Within PET-OMat-S (machine-learned potential), Rh3Pd3Zn3In2Ga (Cmm2) (remark: doubtful: the cell and its end members may not have kept one structure) is found to have a formation energy referenced to the P4mm phases of RhPdZnGa and RhPdZnIn of 15.02 meV atom⁻¹.